First-principles data

According to LDA (VWN), Rh2Pt7 [P-31m] has an electronic density of states near the Fermi level (within about 0.2 eV) of 1.837 states/eV per atom.